PBEsol+D3(BJ) run on K2CdSnBi2 intermetallic in P3m1 (remark: without LO-TO splitting) finished: highest zone-center phonon frequency = 159 cm-1
LDA run on ordered In0.5Ga0.5Sb in Pmm2 finished: volume = 24.8 Å³/atom
PET-OMAD-S (machine-learned potential) run on ordered In0.6Al0.4N in I-4m2 finished: bulk modulus = 156 GPa
GGA-PBEsol run on SiSe2 in Ibam finished: volume = 28.9 Å³/atom